First-principles data

BiOBr monolayer in contact with TiSe₂ by r2SCAN+rVV10 with HSE06 band edges (remark: this method failed a lab check: a barrier's change between two contacts, against spectra) -> hole barrier height 2.561 eV
amorphous Zr0.8Ta0.2O2.1 on GaN by r2SCAN with hybrid band edges (remark: a learned potential made the glass) -> valence band offset (VBO, barrier for holes) 1.047 eV